Calculated properties

MoSi$_{2}$ (space group I4/mmm), magnesium on the molybdenum site, chemical potentials bounded by the elemental phases or spontaneous vacancy formation, competing compounds not considered | PBEsol on r²SCAN geometries (remark: not checked against measurements; may not be converged with the cell's size) | heat of solution of bulk magnesium at the Mo-rich limit 3.41 eV | heat of solution of bulk magnesium at the Si-rich limit 1.60 eV
TiO$_{2}$(001) (anatase, hydroxylated, terminal OH at 4.7 nm⁻²), O atom (in C3H8O2Ti; bonded to H and Ti; accepting an H bond from O, donating an H bond to O) of the adsorbed product of the step (O)2Ti(OiPr)2* + H2O → (O)2Ti(OH)(OiPr)* + iPrOH (earlier: Ti(OiPr)4 binds at O-H and loses OiPr as iPrOH, then the grafted group loses OiPr as iPrOH to another O-H), adsorbate coverage of 0.78 per nm² | r²SCAN on r²SCAN+rVV10 geometries (remark: the real surface's full reconstruction is left out; the product may have lower forms) | ground-state q$_{Bader}$(O) -1.23 e | QTAIM charge of O in the presence of the core hole, including the hole's charge -0.76 e | number of electrons gained by the adsorbate on core-hole formation from Bader analysis, which overestimates the charge transfer 0.27
cluster of 2 Ru atoms on a 4H-SiC(0001) surface whose top-layer Si atoms are each terminated by a single H, lowest-energy isomer located, incl. any surface reaction | DFT-PBEsol (remark: the same calculation in r2SCAN+rVV10 missed its lab check; it reacts with the surface, and a lower structure may well be missing) | −E$_{form}$ per atom of the adsorbed cluster, relative to isolated adatoms (positive = stable) 0.51 eV
antipolar orthorhombic (Pbca) Hf$_{0.5}$Zr$_{0.5}$O$_{2}$ co-doped with 6.25 cat.% Al and 3.12 cat.% W, zero stress, one Zr$_{15}$Hf$_{14}$Al$_{2}$WO$_{64}$ special quasirandom structure (SQS) | r²SCAN+rVV10 | effective coordination number (ECN) of W 6.4 | average length of bonds to W 1.968 angstrom | effective coordination number (ECN) of O 3.3 | average length of bonds to O 2.116 angstrom